Calculated properties

Y$_{2}$NiIr$_{3}$ intermetallic in R-3m by r2SCAN => plasma frequency 3.51 eV, rms Fermi velocity 3.52 ×10⁵ m/s, resistivity times mean free path 14.8 ×10⁻¹⁶ Ω m², lowest plasma frequency 3.45 eV, highest plasma frequency 3.63 eV, resistivity times mean free path along best axis 13.8 ×10⁻¹⁶ Ω m²
MnCoAl$_{2}$ intermetallic in P4/mmm by r2SCAN => plasma frequency 4.63 eV, rms Fermi velocity 5.49 ×10⁵ m/s, resistivity times mean free path 13.1 ×10⁻¹⁶ Ω m², lowest plasma frequency 4.09 eV, highest plasma frequency 5.54 eV, resistivity times mean free path along best axis 9.07 ×10⁻¹⁶ Ω m²
neodymium chromium boride (NdCrB$_{4}$) in Pbam by r2SCAN => plasma frequency 1.02 eV, rms Fermi velocity 2.84 ×10⁵ m/s, resistivity times mean free path 139 ×10⁻¹⁶ Ω m², lowest plasma frequency 0.84 eV, highest plasma frequency 1.22 eV, resistivity times mean free path along best axis 101 ×10⁻¹⁶ Ω m²
CoRhAs in F-43m by r2SCAN => plasma frequency 4.87 eV, rms Fermi velocity 5.74 ×10⁵ m/s, resistivity times mean free path 12.2 ×10⁻¹⁶ Ω m²
FeRh$_{5}$Zn$_{4}$ intermetallic in P4/mmm by r2SCAN => plasma frequency 5.85 eV, rms Fermi velocity 7.03 ×10⁵ m/s, resistivity times mean free path 10.5 ×10⁻¹⁶ Ω m², lowest plasma frequency 4.34 eV, highest plasma frequency 6.47 eV, resistivity times mean free path along best axis 8.35 ×10⁻¹⁶ Ω m²
GdAl2 in Fd-3m by r2SCAN => plasma frequency 3.74 eV, rms Fermi velocity 5.70 ×10⁵ m/s, resistivity times mean free path 20.9 ×10⁻¹⁶ Ω m², spin polarisation of current -37 %
Mg6AlS8 in Fm-3m by r2SCAN => plasma frequency 1.91 eV, rms Fermi velocity 2.17 ×10⁵ m/s, resistivity times mean free path 31.4 ×10⁻¹⁶ Ω m²
Sc$_{11}$Pt$_{4}$Ga$_{9}$ intermetallic in Cmmm by r2SCAN => plasma frequency 3.09 eV, rms Fermi velocity 4.00 ×10⁵ m/s, resistivity times mean free path 23.5 ×10⁻¹⁶ Ω m², lowest plasma frequency 1.89 eV, highest plasma frequency 4.53 eV, resistivity times mean free path along best axis 12.3 ×10⁻¹⁶ Ω m²
SrCa$_{4}$Zn$_{2}$ intermetallic in P2$_{1}$/m by r2SCAN => plasma frequency 2.15 eV, rms Fermi velocity 2.83 ×10⁵ m/s, resistivity times mean free path 33.1 ×10⁻¹⁶ Ω m², lowest plasma frequency 1.93 eV, highest plasma frequency 2.31 eV, resistivity times mean free path along best axis 29.6 ×10⁻¹⁶ Ω m²
Sc3Hf2 in C2/c by r2SCAN => plasma frequency 2.38 eV, rms Fermi velocity 1.93 ×10⁵ m/s, resistivity times mean free path 18.6 ×10⁻¹⁶ Ω m², lowest plasma frequency 2.10 eV, highest plasma frequency 2.62 eV, resistivity times mean free path along best axis 15.9 ×10⁻¹⁶ Ω m²
ScPd$_{9}$Cu$_{2}$ intermetallic in P4/mmm by r2SCAN => plasma frequency 4.33 eV, rms Fermi velocity 3.46 ×10⁵ m/s, resistivity times mean free path 11.5 ×10⁻¹⁶ Ω m², lowest plasma frequency 3.86 eV, highest plasma frequency 4.54 eV, resistivity times mean free path along best axis 10.5 ×10⁻¹⁶ Ω m²
barium calcium bismuth oxide (Ba$_{2}$CaBiO$_{6}$) in Fm-3m by r2SCAN => plasma frequency 1.48 eV, rms Fermi velocity 1.39 ×10⁵ m/s, resistivity times mean free path 34.5 ×10⁻¹⁶ Ω m², spin polarisation of current -100 %
NaAuGa$_{3}$ intermetallic in I4mm by r2SCAN => plasma frequency 6.55 eV, rms Fermi velocity 9.42 ×10⁵ m/s, resistivity times mean free path 11.3 ×10⁻¹⁶ Ω m², lowest plasma frequency 6.46 eV, highest plasma frequency 6.74 eV, resistivity times mean free path along best axis 11.2 ×10⁻¹⁶ Ω m²
YZr$_{2}$ intermetallic in Cmcm by r2SCAN => plasma frequency 2.88 eV, rms Fermi velocity 2.68 ×10⁵ m/s, resistivity times mean free path 17.9 ×10⁻¹⁶ Ω m², lowest plasma frequency 2.52 eV, highest plasma frequency 3.15 eV, resistivity times mean free path along best axis 15.2 ×10⁻¹⁶ Ω m²
Ca$_{2}$Pt$_{3}$Sn$_{5}$ intermetallic in Cmc2$_{1}$ by r2SCAN => plasma frequency 3.30 eV, rms Fermi velocity 5.99 ×10⁵ m/s, resistivity times mean free path 28.3 ×10⁻¹⁶ Ω m², lowest plasma frequency 1.85 eV, highest plasma frequency 4.74 eV, resistivity times mean free path along best axis 14.3 ×10⁻¹⁶ Ω m²
Sr2CoAuN in P4/mmm by r2SCAN => plasma frequency 3.55 eV, rms Fermi velocity 4.87 ×10⁵ m/s, resistivity times mean free path 20.1 ×10⁻¹⁶ Ω m²